DFT results

We ran LDA on 1T-stannic selenide (strained +4.5% in shear between [1-100] and [11-20]) (remark: doubtful: the gap is so narrow that the bands may be crossed or inverted) and found that its theoretical minimum direct band gap is 0.609 eV. Experimentally, unstrained SnSe2 (CdI2 type (C6), P-3m1) has a smallest direct gap of 1.62 eV (direct transition, optical absorption).
We ran PBEsol on In2Ga3AsN4 (P1) (+0.8% uniaxial strain along [001]) and found that its maximum first-shell bond length around arsenic is 2.517 Å and its strain averaged over the two transverse directions is -0.219 %.